DFT results

* Al5PdRh4 (space group P4/mmm, #123), neutral v_Pd center, 40-atom host supercell: DFT (r2SCAN) average nearest-neighbor outward relaxation at the defect site -0.040 Å, largest displacement of a host atom 0.068 Å
* ordered ZnS0.75Te0.25 (space group R3m, #160), neutral v_Zn center (site 1 of 4), 32-atom host supercell: DFT (r2SCAN) calculated maximum bandgap in the neighbourhood of the Fermi energy 1.440 eV, calculated HOMO-LUMO energy gap ΔEHL 0.000 eV
* AgGaHg2S2Se2 (space group Cm, #8): SevenNet-0 (machine-learned potential) bulk modulus B0 21 GPa
* Au3Sb2 (space group Ibam, #72): DFT-PBEsol calculated bandgap 0.00 eV